Mo3STe5 [P3m1] / rVV10 / ΔEf -0.12 eV atom⁻¹
Cd4SSe2Te [I-4] / DFT-PBEsol / elastic stiffness constant C33 62.41 GPa / elastic stiffness constant C44 21.90 GPa / maximum zone-centre phonon frequency ω_max of the modelled cell 255.2 1/cm / Voigt-Reuss-Hill Poisson ratio ν_VRH 0.363 / isotropic aggregate VP 3.583 km s⁻¹ / transverse acoustic velocity vT in polycrystalline form 1.661 km s⁻¹
rutile WO2 [P42/mnm] / r2SCAN+D3(BJ) / theoretical VBM–CBM gap 0.00 eV
titanium nickel germanide (TiNiGe) [P-62m] / DFT-PBEsol / mean atomic volume 13.5 Å³/atom